First-principles data

We ran HISS on Ge4Sn2STe5 [Cm] (remark: doubtful: the cells may differ in a second way, such as a distortion that only some of them made, so their differences needn't come from the stated change) and found that its hole mass (harmonic mean over directions) is 0.321 m_e. We ran r2SCAN+D3(BJ) on AsSCl [P3m1] and found that its hole mass (harmonic mean over directions) is 0.960 m_e, its shear modulus (Hill average) is 16.40 GPa, its Young's modulus (Hill average) is 41.96 GPa, its elastic constant C11 is 91.24 GPa, its elastic constant C12 is 36.90 GPa and its elastic constant C13 is 10.98 GPa. We ran r2SCAN on Al$_{5}$AsGaP$_{5}$ [P1] and found that its hole mass (harmonic mean over directions) is 0.325 m_e, its shear modulus (Hill average) is 51.28 GPa, its Young's modulus (Hill average) is 128.7 GPa, its energy of mixing from Ga6P5As and Al6P5As in the C2 structure is 3.262 meV/atom, its Poisson's ratio (Hill average) is 0.255 and its Vickers hardness (empirical estimate) is 7.744 GPa. When Cu3NiV4O14 [P1] is calculated with HSE06, the hole mass (harmonic mean over directions) is 1.976 m_e, the largest spin moment on one atom is 1.737 μB and the energy of mixing from Cu2V2O7 and Ni2V2O7 in the C2/c structure is 1.167 meV/atom. When NiO$_{3}$Pt [R$\bar{3}$] is calculated with AM05 (remark: not the ground state; doubtful: the gap is so narrow that the bands may be inverted), the hole mass (harmonic mean over directions) is 1.385 m_e. When ordered In$_{0.2}$Ga$_{0.6}$Al$_{0.2}$P [Cm] is calculated with LDA, the hole mass (harmonic mean over directions) is 0.225 m_e. When CsRb3Pd2Se4 [Cm] is calculated with r2SCAN (remark: doubtful), the hole mass (harmonic mean over directions) is 1.473 m_e. We ran LDA on BrHIY [P$\bar{3}$m1] (remark: doubtful: differences from other cells or methods may come from unequal k-meshes, smearings or other settings) and found that its hole mass (harmonic mean over directions) is 0.981 m_e. When AsCdGeP [Cc] is calculated with PBEsol+D3(BJ) (remark: doubtful: the gap is so narrow that the bands may be inverted), the hole mass (harmonic mean over directions) is 0.053 m_e. When CaIn$_{4}$O$_{9}$Sr$_{2}$ [R32] is calculated with N12 (remark: doubtful), the hole mass (harmonic mean over directions) is 1.660 m_e. When MgLaCuAsP [Cm] is calculated with vdW-DF2, the hole mass (harmonic mean over directions) is 0.421 m_e. We ran r2SCAN+D4 on ordered As$_{2}$Te$_{0.5}$S$_{2.5}$ [Cm] and found that its hole mass (harmonic mean over directions) is 0.476 m_e. When ordered Cd$_{0.25}$Hg$_{0.5}$Zn$_{0.25}$S [P3m1] is calculated with optB88-vdW (remark: doubtful: the gap is so narrow that the bands may be inverted), the hole mass (harmonic mean over directions) is 0.121 m_e. When O$_{4}$TaY [I4$_{1}$md] is calculated with r2SCAN, the hole mass (harmonic mean over directions) is 2.083 m_e. We ran PBEsol on beta-NaS (remark: doubtful) and found that its hole mass (harmonic mean over directions) is 0.893 m_e. We ran r2SCAN on Ta3NbSn2O12 [P1] and found that its hole mass (harmonic mean over directions) is 1.114 m_e and its energy of mixing from Ta2SnO6 and Nb2SnO6 in the C2/c structure is 0.047 meV/atom. We ran r2SCAN on IrPSb [P2$_{1}$/c] and found that its hole mass (harmonic mean over directions) is 0.321 m_e. When Ba$_{2}$SiTe$_{4}$ [Ama2] is calculated with TASK (remark: doubtful), the hole mass (harmonic mean over directions) is 1.313 m_e. When Ga$_{6}$S$_{2}$SeTe$_{3}$ [Cm] is calculated with rVV10, the hole mass (harmonic mean over directions) is 0.277 m_e, the shear modulus (Hill average) is 13.89 GPa, the Young's modulus (Hill average) is 35.15 GPa and the Poisson's ratio (Hill average) is 0.265. When CdMgSe$_{2}$TeZn [Cmc2$_{1}$] is calculated with GLLB-SC, the hole mass (harmonic mean over directions) is 0.365 m_e. We ran r2SCAN on HfMoO5 [Pm] (remark: doubtful) and found that its hole mass (harmonic mean over directions) is 2.788 m_e. When Cl$_{6}$CsHgIn [P312] is calculated with PBEsol (remark: doubtful), the hole mass (harmonic mean over directions) is 4.249 m_e. We ran PBEsol on ordered Mg$_{0.25}$Cd$_{0.25}$Zn$_{0.5}$Se$_{0.5}$S$_{0.5}$ [Cm] and found that its hole mass (harmonic mean over directions) is 0.397 m_e and its energy of mixing from MgCdZn2S4 and MgCdZn2Se4 in the R3m structure is 5.345 meV/atom. When Ge$_{2}$Si$_{3}$Sn [Cm] is calculated with BLYP, the hole mass (harmonic mean over directions) is 0.124 m_e.